MnP-type PtSi, silver atom occupying a platinum lattice site, 1 in 16 / WC / D(E) averaged from about 0.4 eV below to about 0.4 eV above EF 0.267 states/eV per atom
CdGaZn [P4/nmm] / LDA / D(E) averaged from about 0.4 eV below to about 0.4 eV above EF 0.343 states/eV per atom
Ag4EuIn8 [C2/m], lithium atom occupying a silver lattice site, 1 in 8 / r2SCAN / D(E) averaged from about 0.4 eV below to about 0.4 eV above EF 0.447 states/eV per atom / spin polarization near the Fermi level 28.04 % / total spin magnetic moment of the cell 14.13 Bohr magnetons / largest single-site spin moment (m_max) 6.978 Bohr magnetons
MoN [P3m1] / GAM / D(E) averaged from about 0.4 eV below to about 0.4 eV above EF 0.592 states/eV per atom
V15Co [Cmmm], neutral V vacancy (site 3 of 7), 32-atom cell / r2SCAN / D(E) averaged from about 0.4 eV below to about 0.4 eV above EF 1.323 states/eV per atom
C15 Cr2Ti, manganese atom occupying a chromium lattice site, 1 in 16 / vdW-DF-cx / D(E) averaged from about 0.4 eV below to about 0.4 eV above EF 0.663 states/eV per atom
LaMgSn [P63/mmc] / PBEsol / D(E) averaged from about 0.4 eV below to about 0.4 eV above EF 0.538 states/eV per atom
Y2Ni4Ga3Si [P-4m2], neutral Ga vacancy (5-fold site), 30-atom cell / r2SCAN+rVV10 / D(E) averaged from about 0.4 eV below to about 0.4 eV above EF 0.616 states/eV per atom